Simulation summary

* Sb3AsO6 in R-3m: r²SCAN+rVV10 compression modulus 23 GPa
* pyrite FeS₂: r2SCAN compression modulus 155 GPa [experiment: bulk modulus 139.5 GPa (pyrite, 298 K)]
* BaPbSn2O6 in R3: r²SCAN+rVV10 compression modulus 152 GPa
* wurtzite BeO in P63mc: r²SCAN+rVV10 compression modulus 228 GPa [experiment: bulk modulus 220.1 GPa (wurtzite)]
* triclinic Mn1 Ni3 O7 in No. 2: r2SCAN compression modulus 206 GPa
* orthorhombic Cu3 Ni1 O6 Pd2 in No. 53: r2SCAN compression modulus 179 GPa
* tetragonal Co1 In2 Mg1 in No. 136: PBEsol compression modulus 82 GPa
* orthorhombic Mo1 O3 Sm1 in No. 62: r²SCAN+U compression modulus 187 GPa